{"compound": "A15 Nb3Al", "space_group": "Pm-3n", "method": "r2SCAN+SOC", "density of states within about 0.2 eV of the Fermi level [states/eV per atom]": 1.488}
{"compound": "AlBN2", "space_group": "Aem2", "method": "r2SCAN+rVV10", "volume [Å³/atom]": 10}
{"compound": "C6HI2N3O6", "space_group": "C2", "method": "r2SCAN+rVV10", "computed smallest direct gap [eV]": 2.153}
{"compound": "ordered Cs0.4Na0.6Br", "space_group": "C2/m, No. 12", "method": "DFT (r2SCAN)", "volume [Å³/atom]": 35}
{"compound": "BaO6", "space_group": "C2/c, No. 15", "method": "BEEF-vdW", "density of states within about 0.4 eV of the Fermi level [states/eV per atom]": 0.708}
{"compound": "V2C", "space_group": "Pnma, No. 62", "method": "DFT (LDA)", "reflectance at 589 nm [%]": 57.49, "refractive index at 589 nm": 4.050, "extinction coefficient at 589 nm": 3.550, "refractive index at 193 nm": 1.595, "extinction coefficient at 193 nm": 2.687}
{"compound": "Na2TiFCl4", "space_group": "P4/mmm, No. 123", "method": "hybrid DFT (HSE06)", "formation energy [eV/atom]": -2.2}
{"compound": "C18H8N4Te2", "space_group": "C2/m, No. 12", "system": "external pressure of 1 GPa", "method": "rVV10", "volume [Å³/atom]": 10}
{"compound": "C6H8O4", "space_group": "P1", "system": "at 2 GPa", "method": "PBEsol+D3(BJ)", "hole mass (harmonic mean over directions) [m_e]": 3.572}
{"compound": "PdAu5In2", "space_group": "Pmm2, No. 25", "method": "DFT-PBEsol", "density of states within about 0.2 eV of the Fermi level [states/eV per atom]": 0.315}
{"compound": "Sb3AlN2As2", "space_group": "P3m1", "method": "hybrid DFT (HSE06)", "remark": "without LO-TO splitting", "highest zone-center phonon [cm-1]": 738}
{"compound": "ordered Mg2Sn0.25Si0.75O4", "space_group": "Pm, No. 6", "method": "DFT (r2SCAN)", "onset of strong absorption (10 per μm) [eV]": 4.779, "reflectance at 589 nm [%]": 6.914, "refractive index at 589 nm": 1.714, "extinction coefficient at 589 nm": 0.000, "refractive index at 193 nm": 1.772, "extinction coefficient at 193 nm": 0.091}